compound  space group  system  functional  density of electronic states g(E) within roughly 0.4 eV on either side of the Fermi level [states/eV per atom]
PtNi5GeSi5  Pm  neutral B interstitial, 24-atom cell  HSE  0.242